{"compound": "InRuCa₂", "space_group": "P4/mmm", "method": "r2SCAN", "formation energy from the elements [eV atom⁻¹]": -0.01}
{"compound": "Cr₅Mg₂C₃", "space_group": "R3̄m", "method": "r2SCAN", "formation energy from the elements [eV atom⁻¹]": 0.12}
{"compound": "SbS₂", "space_group": "P2₁", "method": "r2SCAN+rVV10", "formation energy from the elements [eV atom⁻¹]": -0.24}
{"compound": "NiSi₂Se₅F", "space_group": "P1", "method": "r2SCAN+rVV10", "formation energy from the elements [eV atom⁻¹]": -0.82}